compound & symmetry & case & method & remark & computed band gap [eV] & lab value \\
\hline
GaSb2Se & R3m, #160 & +5.4% shear deformation between [0001] and [11-20] & r2SCAN+D3(BJ) & - & 0.0 & - \\
NbMoO5 & P4/nmm, #129 & - & HSE06 & doubtful: a missing or small moment may come from starting with too little spin, or none & 0.0 & - \\
O & P4_2/mnm, #136 & under 4 GPa pressure & sX-LDA & - & 4.7 & - \\
Na2Se5 & C2/m & +1.5% shear strain between [001] and [010] & HSE03 & - & 0.9 & - \\
BaCuGa3 & I4mm, #107 & (001) in-plane biaxial strain of +2.4% & PBEsol & - & 0.0 & - \\
PbSe & I4/mmm, #139 & - & HSE06 & - & 1.0 & PbSe (Fm-3m): band gap 0.27 eV (approximate) \\
InGaAs2 & Fd-3m & - & HSE06 & - & 0.0 & Ga0.5In0.5As (alloy): band gap 0.8 eV (polycrystal, 100 K, direct, n = 5e16 to 2.5e18 cm-3, photoconductivity) \\
Zr2AgNi3In2 & P-4m2 & - & LDA & - & 0.0 & - \\